| Compound | Space group | Case | Functional | ΔE vs. the undeformed cell [meV per atom] | Average in-plane stress (tensile positive) [GPa] |
|---|---|---|---|---|---|
| ideal beta-cristobalite germanium(IV) oxide | Fd-3m, no. 227 | -2% (110) biaxial strain | PET-OMat-S (machine-learned potential) | 8.747 | -3.319 |